Formula & Space group & System & Theory & Remark & Result \\
\hline
Ba3CaW2O6F8 & P1 & - & PET-OMAD-S (machine-learned potential) & - & average volume per atom 14.9 Å³ per atom \\
HfTe & I4₁md, tetragonal & - & GGA-PBEsol & - & average volume per atom 22.8 Å³ per atom \\
Bi₂O₂Te (bismuth oxytelluride) & I4/mmm, tetragonal & point defect Sn_Bi, 1 out of 10 & rev-vdW-DF2 & doubtful: it includes the strain energy of another functional's geometry & substitution energy E_sub 0.18 eV \\
(001) TiPt surface & Pnma, orthorhombic & 8.2 Å slab & TM & doubtful: it includes the strain energy of another functional's geometry & surface energy 2.47 J/m2 \\
SiN (silicon mononitride) & Pnnm, orthorhombic & - & HSE & - & optical transition energy (median) 9.667 eV \\
ScCu₆O₈ & Fm-3m, cubic & - & mBEEF & - & average DOS within approximately ±0.4 eV of the Fermi level 0.426 states/eV per atom \\
ordered InTe₀.₂₅S₀.₇₅ & Pm, monoclinic & - & GGA-PBEsol & - & average volume per atom 25.2 Å³ per atom \\
CaRh2Al2 & P4/nmm & (100) surface, 4.3 Å film & DFT-LDA & - & vacuum work function 2.82 eV \\
(101) Au₂Sn surface & I4/mmm, tetragonal & 17.0 Å slab & GGA-PBEsol & - & vacuum work function 4.25 eV \\
MgIn7 & Fm-3m & Al substituting for Mg, 1 in 4 & r²SCAN & doubtful & average DOS within approximately ±0.4 eV of the Fermi level 0.500 states/eV per atom \\
Pd3Zn2O8 & C2/m & (100) surface, 9.4 Å film & HSE & - & calculated band gap 3.03 eV \\
Pb8S5Se3 & Pm & - & HSE & - & calculated widest gap in the density of states around EF 0.838 eV; calculated highest occupied to lowest unoccupied eigenvalue gap 0.838 eV \\
(001) tetragonal rutile vanadium dioxide surface & - & 4.2 Å slab & GGA-PBEsol & - & average DOS within approximately ±0.2 eV of the Fermi level 0.367 states/eV per atom; spin polarization around the Fermi energy 97.42 %; highest spin moment of any atom 0.577 μB \\
HoCrO₄ (holmium chromate) & I4₁/amd, tetragonal & - & GGA-PBEsol & doubtful & highest spin moment of any atom 3.683 μB \\
ZnO2 & Pa-3 & Fe substituting for Zn, 25% Fe & DFT-LDA & doubtful: the moment doesn't fit the electron count, so bands are partly filled on this k-mesh & net spin magnetization integrated over the cell 1.804 μB; highest spin moment of any atom 1.133 μB \\
Ca2CuFeO3Se & P4/nmm & (100) surface, 3.8 Å film & GGA-PBEsol & - & average DOS within approximately ±0.2 eV of the Fermi level 0.272 states/eV per atom; spin polarization around the Fermi energy -85.70 %; highest spin moment of any atom 3.478 μB \\
(100) BeZn₃Se₄ surface & I-42m, tetragonal & 13.8 Å slab & r²SCAN & - & E_vac − E_VBM 6.22 eV \\
Ga₂SnI₆ & R3, rhombohedral & sheet, 1L & HSE06+D3 & doubtful & me* 0.69 mₑ \\
Sr₂Ir₃O₈ & C2/m, monoclinic & - & r²SCAN & - & cell parameter a 11.35 Å; b 6.360 Å; length of lattice vector c 5.389 Å \\
BaPtZn & P-6m2 & (11-20) surface, 17.5 Å film & HSE & - & vacuum work function 2.70 eV \\
InGa3V4O16 & C2 & - & B1WC & - & calculated band gap 2.91 eV \\
(10-10) LaScNi₂Sn₂ surface & P-3m1, trigonal & 3.8 Å slab & r2SCAN+SOC & doubtful: it includes the strain energy of another functional's geometry & surface energy 1.55 J/m2 \\
(100) TiWCu surface & P4/nmm, tetragonal & 4.7 Å slab & vdW-DF & doubtful: it includes the strain energy of another functional's geometry & surface energy 2.67 J/m2 \\
hexagonal gallium telluride & P6₃/mmc, hexagonal & point defect P_Ga, doped with 6.25% phosphorus & r2SCAN+D3(BJ) & - & cell parameter a 4.060 Å; length of lattice vector c 17.07 Å; average nearest-neighbor distance at the 4-coordinate dopant site 2.750 Å; change in average atomic volume 0.220 % \\